Calculations on Hf1 Mg3 Zr1 (space group P63mc) with DFT (r2SCAN) yield a density of electronic states at εF of 0.66 per eV per atom.
With DFT (r2SCAN), we obtain for Au4 Ca1 Sr1 (space group P6/mmm) an imaginary part of the dielectric constant due to interband transitions at 3 eV of 8.3 and an imaginary part of the dielectric constant due to interband transitions at 5 eV of 4.2.
Calculations on Co1 Sb1 Te1 (space group P2/m) with DFT (r2SCAN) yield a formation energy of -0.14 eV per atom.
With DFT (r2SCAN), we obtain for Al1 Fe2 W1 (space group Fm-3m) a largest sphere-integrated spin magnetic moment of 1.86 Bohr magnetons.
With DFT (r2SCAN), we obtain for La6ZnGa5 (space group Immm) a principal component of the electric field gradient at the zinc site of -0.52 ×10²¹ V/m², a (Vxx − Vyy)/Vzz at the Zn site of 0.83, a magnitude of e²qQ/h at the Zn site of 1.53 MHz and a highest-frequency Zn NQR line of 0.417 MHz.
With DFT (r2SCAN), we obtain for Ge2 Ni2 Sr1 (space group I4/mmm) a closest Ni–Ge contact distance of 2.35 Å and a closest Sr–Ge contact distance of 3.29 Å.
With DFT (r2SCAN), we obtain for Al4 In1 Ti5 (space group P4/mmm) a R(450 nm) of 49 %, a R(550 nm) of 50 %, a R(633 nm) of 50 % and a R(650 nm) of 50 %.
Calculations on Ba3P2 (space group Ia-3) with hybrid DFT (HSE06) yield a calculated smallest direct gap of 1.64 eV and a calculated Eg (with SOC) of 1.60 eV.
Calculations on Ni5 Pt7 (space group C2/m) with DFT (r2SCAN) yield an absolute local spin moment on Pt including SOC of 0.30 Bohr magnetons and a net spin moment with SOC of 6.60 μB per formula unit.
With DFT (r2SCAN), we obtain for Ir1 Pd1 Rh1 (space group P-3m1) a plasma frequency of 7.00 eV, a root mean square (RMS) electron velocity on the Fermi surface of 4.33 ×10⁵ m/s, a ρ·λ of 5.13 ×10⁻¹⁶ Ω m², a lowest plasma frequency ωp of 5.16 eV, a max. plasma freq. of 7.76 eV and a resistivity scaling figure of merit ρλ for the best axis of 4.26 ×10⁻¹⁶ Ω m².
Calculations on Bi2 Hf3 P2 Ti1 (space group P3m1) with DFT (r2SCAN) (remark: metallic, and in good metals electrons carry most of the heat) yield a ratio of bulk modulus to shear modulus of 1.71, a longitudinal elastic wave velocity (vl) of 4.41 km s⁻¹, a speed of sound (transverse waves) of 2.53 km s⁻¹, an average speed of sound of 2.81 km s⁻¹, a θ_Debye of 305 K and a glass limit of κ_lat of 0.70 W m-1 K-1.
With DFT (r2SCAN), we obtain for Li4 Mn1 Se8 Y3 (space group R-3m) a Mn magnetic moment of 4.12 Bohr magnetons.